Calculated properties

DD-PBE0 on HSE06 geometries run on monoclinic HfO2 (space group P21/c), Lu on Hf's site next to Ti on Hf's site, charge 0, spin 1/2, about C1 symmetry, nucleus: Hf with 7 O at 2.04 to 2.27 Å, 2.27 Å from the atom with the most spin (remark: hardly checked against measurements for such a metal; the isotropic part lacks core polarization) finished: isotropic hyperfine coupling constant of ¹⁷⁷Hf = -12.6 MHz, dipolar ¹⁷⁷Hf hyperfine coupling constant T (A∥ = a_iso + 2T) = -0.59 MHz